DFT results

When TiSnSSe3 [Cm] is calculated with optB86b-vdW, the density of states within about 0.2 eV of the Fermi level is 0.276 states/eV per atom.
We ran PBE+D3(BJ) on 1T-tantalum disulphide and found that its lattice constant a is 3.328 Å, its lattice constant c is 5.777 Å, its density is 7.344 g/cm³, its mean distance to the nearest neighbour is 2.467 Å and its mean spacing of the layers is 5.777 Å. In the lab, it shows a = 3.36, c = 5.9 Å (octahedral coordination) and a density of 7.1 g/cm³ (1s, pycnometry).
We ran GGA-PBEsol on In3Al3Sb3PAs2 [Cm] and found that its mean distance from P to its 4 nearest neighbours is 2.484 Å and its mean distance from Sb to its 4 nearest neighbours is 2.724 Å.
We ran PET-OMat-S (machine-learned potential) on AgRu [P-6m2] and found that its formation energy is 0.57 eV/atom.